{"formula": "tetragonal Ti₃Bi₄O₁₂", "case": "started as Fmmm", "xc": "PBE+U", "computed smallest direct gap [eV]": 2.243}
{"formula": "Pb3ZrTi2O9", "sg": "Pmm2", "case": "+1.6% biaxial strain in the (001) plane", "xc": "PET-OMat-S (machine-learned potential)", "energy relative to the unstrained cell [meV/atom]": 2.149, "mean in-plane stress, positive in tension [GPa]": 1.575}